Computed values

Formula	Space group	System	Method	Remark	Result
SrPbTi₂SnO₈	Cm, monoclinic	-	GGA-PBEsol	without LO-TO splitting	highest phonon wavenumber at q = 0 (without LO–TO splitting) 653 1/cm
2H-TaSe2	P63/mmc	+1.6% uniaxial strain along [1-100]	r²SCAN+D3(BJ)	without LO-TO splitting	highest phonon wavenumber at q = 0 (without LO–TO splitting) 264 1/cm
PoCl	C2/m, monoclinic	biaxially strained by +0.75% in the (001) plane	r²SCAN+D3(BJ)	-	a 13.81 angstrom; b 4.279 angstrom; c lattice constant 10.32 angstrom; mass density 6.493 g/cm³; mean nearest-neighbour distance 2.749 angstrom; shortest bond length from Po to its first coordination sphere 2.552 angstrom
Rb₂NaIrO₆	Fm-3m, cubic	-	r²SCAN	-	index of refraction n for 589 nm light 2.432; index of refraction n for 193 nm light 2.448
open-framework Si (Si24)	Cmcm, orthorhombic	biaxially strained by -0.5% in the (010) plane	DFT-LDA	-	softest optical mode frequency at q = 0 (negative if unstable) 52.59 1/cm
Cs₂OsO₂Cl₄	C2/m, monoclinic	-	HSE	doubtful	direction-averaged hole mass mh (harmonic mean) 4.642 m_0
PdPt₃S₈	P-3m1, trigonal	-	SCAN+rVV10	-	V/N 18.7 Å^3/atom
BeHg4S4Se	R3m	-	r²SCAN	-	enthalpy of formation -0.32 eV per atom
Al₃P₂Sb	P3m1, trigonal	[11-20] axis strained uniaxially by -0.8%	TPSS	-	strain energy per atom 0.533 meV/atom; uniaxial stress (tension positive) -0.870 GPa
BaSbAs	P3m1, trigonal	-	HSEsol	doubtful	mean Fermi velocity ⟨vF⟩ 6.047 10⁵ m/s
Ti₂NiB₂	P4/mbm, tetragonal	-	SevenNet-0 (machine-learned potential)	-	shear modulus (VRH average) 93.73 GPa; VRH Young's modulus 248.0 GPa; single-crystal elastic constant C11 308.0 GPa; single-crystal elastic constant C12 209.9 GPa; single-crystal elastic constant C13 193.8 GPa; single-crystal elastic constant C33 292.2 GPa
TlAsF₄	C2, monoclinic	-	GGA-PBEsol	-	incompressibility 13 GPa
PbSbO₂I	P2₁/m, monoclinic	-	AM05	-	effective mass of electrons 0.63 m_0
Au₂NiGa	P4/mmm, tetragonal	using the Ir₂NiGa cell parameters	r²SCAN	without LO-TO splitting	highest phonon wavenumber at q = 0 (without LO–TO splitting) 263 1/cm
Sr₄OSe₃	P4/mmm, tetragonal	-	GGA-PBEsol	-	Debye characteristic temperature from elastic data 285.1 K
Co₂SbAsO₂	P2₁, monoclinic	-	PET-MAD-S 1.6 (machine-learned potential)	-	shear modulus (VRH average) 82.94 GPa; VRH Young's modulus 207.5 GPa; Voigt-Reuss-Hill Poisson ratio ν_VRH 0.251; longitudinal acoustic velocity (polycrystalline average) 5.700 km/s; aggregate shear-wave velocity VS 3.288 km/s; Debye characteristic temperature from elastic data 468.3 K